AlB₂N₃ (Cm) / MACE-MPA-0 (machine-learned potential) / ΔE_f: -1.1 eV/atom
MoVS₃Te (Pmn2₁) / MACE-MPA-0 (machine-learned potential) (remark: doubtful: it includes the strain energy of another functional's geometry) / ΔE_f: -0.7 eV/atom
ordered PbS₀.₅Se₀.₅ (P4/nmm) / PBEsol / ΔE_f: -0.5 eV/atom
Gd₃Cu₈Pb₄ (P6₃mc) / PBE+U / ΔE_f: -0.1 eV/atom
Co4NiSi10 (C2/m) / optB88-vdW / ΔE_f: -0.4 eV/atom
LaCoSi₂O₇ (Cmme) / PBE+U / ΔE_f: -2.9 eV/atom
BiNbI₈ (C2/m) / PBE+D3(BJ) / ΔE_f: -0.7 eV/atom
InAlO₃ (I4/mcm) / SCAN / ΔE_f: -2.4 eV/atom
HInO2 (Pa-3), started as Pa-3 / SevenNet-l3i5 (machine-learned potential) / ΔE_f: -1.3 eV/atom
LaVSn₂O₇ (Cmme) / PBE+U / ΔE_f: -2.5 eV/atom
cubic perovskite AlBiO₃ / PBE / ΔE_f: -2.0 eV/atom
Sr3Ni2Ge4O14 (C2) / PBE+U / ΔE_f: -2.3 eV/atom
SnCdO₂ (Cm) / rev-vdW-DF2 / ΔE_f: -1.2 eV/atom
BaCu (Pm3̄m) / MACE-MPA-0 (machine-learned potential) / ΔE_f: 0.1 eV/atom
FePtB2 (Amm2) / LDA (remark: doubtful) / ΔE_f: -0.2 eV/atom
VRuN₂ (P6̄) / MACE-MPA-0 (machine-learned potential) / ΔE_f: -0.2 eV/atom